GGA-PBEsol gives Ag<sub>2</sub>FeGeTe<sub>4</sub> (I-42m) (remark: not the ground state) a formation energy of 0.22 eV per atom. Experimentally, Ag2FeGeTe4 (phase not stated) has a formation enthalpy of -166.6 kJ/mol (298 K, EMF). TPSS predicts that CdSnO<sub>2</sub> (cadmium tin oxide) (P4mm) (remark: doubtful: it includes the strain energy of another functional's geometry) has a formation energy of -1.03 eV per atom. GGA-PBEsol gives ScCo6InN2 (P4/mmm) a formation energy of -0.28 eV per atom. PBE+D3(BJ) predicts that GeSSe (P3m1) has a formation energy of -0.25 eV per atom. revPBE predicts that SrAl2HfO6 (Imm2) (remark: doubtful: it includes the strain energy of another functional's geometry) has a formation energy of -2.94 eV per atom. r²SCAN predicts that Cs<sub>2</sub>LiVS<sub>4</sub> (cesium lithium vanadium sulfide) (Fddd) has a formation energy of -1.43 eV per atom. PET-OMat-S (machine-learned potential) gives CoPd3 (P4/mmm) a formation energy of 0.08 eV per atom. GGA-PBE gives RbCdScN<sub>2</sub> (rubidium cadmium scandium nitride) (P-4m2) a formation energy of -0.34 eV per atom.